{"formula": "Sc2HfNiCu2Al3", "sg": "Cm, #8", "case": "neutral Al vacancy defect (VAl) (site 2 of 2), calculated in a cell of 27 atoms", "xc": "PBEsol", "DOS within ~0.4 eV of E_F [states/eV per atom]": 0.641}
{"formula": "SrRh6Ge3Si", "sg": "P-6m2, #187", "xc": "mBEEF", "DOS within ~0.4 eV of E_F [states/eV per atom]": 0.384}
{"formula": "B11 TiAu", "sg": "P4/nmm", "case": "Pt substituting for Au, 1 in 16", "xc": "r2SCAN", "DOS within ~0.4 eV of E_F [states/eV per atom]": 0.551}
{"formula": "Nb4Mo3Cr", "sg": "P4/mmm", "case": "Zr substituting for Nb (8-fold site), 1 in 16", "xc": "SG4", "DOS within ~0.4 eV of E_F [states/eV per atom]": 0.877}
{"formula": "BaSrZnAl", "sg": "R3m, #160", "case": "La on the Sr site (LaSr), 1 out of 7", "xc": "r2SCAN", "DOS within ~0.4 eV of E_F [states/eV per atom]": 0.908}
{"formula": "MgSc3S", "sg": "Pm-3m", "case": "Mn substituting for Mg, 1 in 8", "xc": "BLYP", "remark": "doubtful", "DOS within ~0.4 eV of E_F [states/eV per atom]": 0.917}
{"formula": "Sn3Si5", "sg": "P3m1", "case": "Al substituting for Si (site 4 of 5), 20% Al", "xc": "LDA", "DOS within ~0.4 eV of E_F [states/eV per atom]": 0.231}
{"formula": "WNi3", "sg": "Pm-3n", "case": "Pt substituting for Ni, 16.7% Pt", "xc": "HSE06", "DOS within ~0.4 eV of E_F [states/eV per atom]": 0.308}
{"formula": "CuWS4", "sg": "C2/c, #15", "xc": "r²SCAN+rVV10", "DOS within ~0.4 eV of E_F [states/eV per atom]": 0.485}
{"formula": "Li2GeZrSe4", "sg": "P2/m", "case": "P substituting for Se (next to 2 Ge, 3 Li and 1 Zr), 12.5% P", "xc": "PBEsol", "DOS within ~0.4 eV of E_F [states/eV per atom]": 0.229}
{"formula": "SrIr2O6", "sg": "P-31m", "case": "Pt substituting for Ir, 1 in 6", "xc": "r2SCAN", "remark": "doubtful", "DOS within ~0.4 eV of E_F [states/eV per atom]": 0.446, "spin polarisation near the Fermi level [%]": -13.25, "maximum site-projected spin moment [μB]": 0.905}
{"formula": "copper monoxide", "sg": "P4_2/mmc, #131", "case": "F on the O site (FO), doped with 12.5% fluorine", "xc": "HSE06", "DOS within ~0.4 eV of E_F [states/eV per atom]": 0.424}